O-deficient site (V_O) with added N close to the a-SiO2/a-InGaZnO4 interface, in the amorphous SiO2, 0.3 Å away from interface 1 | r2SCAN meta-GGA (remark: one site in one model; a metastable level in HSE06; the passivant doesn't stay bonded at the defect; the defect moves or rebonds away from this site; a nearby site is lower; a lower state of another sort isn't counted; includes a wider rearrangement of the stack; an unsure charge correction; its depth differs with its charge; the same calculation in HSE06 missed its lab check) | (+5/+4) charge transition level above the a-InGaZnO4 VBM: 1.34 eV
Cu on Ga's site near the interface of amorphous HfO2 on amorphous InGaZnO4, 3.1 Å into the amorphous InGaZnO4 from interface 1 | r2SCAN meta-GGA (remark: one site in one model) | (0/-1) charge transition level above the a-InGaZnO4 VBM: 1.09 eV
Zn substituting for Al near the a-Al2O3/a-InGaZnO4 interface, z = 2.0 Å into a-Al2O3 (z = 0 at interface 2), bonding neighbors: 4 O | TASK (remark: one site in one model; a metastable level in HSE06; the glass itself may hold the carrier; the same calculation in HSE06 missed its lab check) | (0/-1) charge transition level above the a-InGaZnO4 VBM: 0.25 eV